Simulation summary

PbSiC2 in R3m, rhombohedral by DFT (PBE) -> c33 318.6 GPa, c44 76.22 GPa